Calculated properties

Mg4SeSTe2 (Pm) by WC (remark: doubtful: it includes the strain energy of another functional's geometry) => E_mix (ref. Mg2SeTe and Mg2STe, both Pmn21) 1.499 meV atom⁻¹